Calculated properties

CaGe2Sr(001) slab (No. 26), top layer half a plane of Ca, then Sr by DFT (r2SCAN) → electron work function 3.1 eV
Ni3Sc2Si(0001) slab (No. 194), top layer Sc, then Si by DFT (r2SCAN) → electron work function 3.3 eV